DFT results

amorphous InGaZnO4 of low density (5.24 g/cm³), Ga atom (bonded to 4 O; 3.57 Å from the defect) at interstitial H (charge -1; as a hydroxyl; nearest metals Ga at 2.4 Å, Zn at 2.5 Å, Ga at 3.1 Å, Ga at 3.6 Å and Zn at 3.6 Å) by DFT-r2SCAN (remark: such values missed their lab check; a learned potential made the glass; it may ionize in a larger cell; metals trap two of the electrons, and in HSE06 such forms are almost never as stable as charge +1; includes a lasting rearrangement of the glass) => ⁷¹Ga NMR quadrupolar coupling parameter C_Q 19.0 MHz, EFG tensor asymmetry 0.65